DFT results

ordered Mn₂IrRh₂PtAl₀.₅Ga₁.₅ in Fmm2, #42 by WC (remark: doubtful: it includes the strain energy of another functional's geometry) -> mixing enthalpy with respect to P-4m2 Mn₂IrRh₂PtAl₂ and P-4m2 Mn₂IrRh₂PtGa₂ -0.694 meV per atom